Simulation summary

GaNb4C2 [R-3m], neutral Nb vacancy (site 2 of 2), 28-atom cell; r²SCAN; electronic density of states near the Fermi level (within about 0.4 eV) 0.408 states/eV per atom
Cu7P [Fm-3m]; HSE06; electronic density of states near the Fermi level (within about 0.4 eV) 0.173 states/eV per atom